DFT results

When a pair of substitutional chlorine (replacing rhodium) and interstitial oxygen atoms in Rh (rhodium) (Fm3̄m) (supercell: 108 sites, separation: 3.10 Å, shared host neighbors: none, Rh neighbors of O: 4) is calculated with r2SCAN, the closest O-Rh contact is 1.91 angstrom.